Computed values

TaWO4 (space group I4_1md) was studied in r²SCAN, where its D_calc equals 10.38 g cm⁻³, its formation energy ΔEcp relative to the most competing phases equals 154 meV/atom, its cohesive energy (E_coh) equals 6.99 eV/atom and its Fermi-level density of states equals 0.27 per eV per atom. Within r²SCAN, RbNiO2 (space group I-42d) is found to have a net magnetization of 0.00 Bohr magnetons per atom. Mo3Mn2C (space group R3) was studied in GGA-PBEsol, where its bulk modulus B equals 237 GPa. BaFe2O4 (space group P63) was studied in r²SCAN, where its largest local moment equals 3.50 μB, its magnetization equals 0.00 T and its energy gain of the FM state over the most stable alternative spin configuration equals -443 meV per magnetic atom. Experimentally, BaFe2O4 (Cmc21) has an ordered moment of 4.58 μB (for Fe). NbWMn4(21-30) surface (space group P6_3mc) was studied in r²SCAN, where its work function Φ equals 4.05 eV. TbSn3Bi5 (space group P4/mmm) was studied in r²SCAN+rVV10 (remark: 4f moments left out), where its net magnetization equals 0.00 Bohr magnetons per atom. Within r²SCAN, W2Mo6OsC9 (space group P-62m) is found to have a bulk modulus B of 382 GPa. Within r²SCAN, Mn2Co4Ga (space group P4mm) is found to have a computed band-gap energy of 0.00 eV.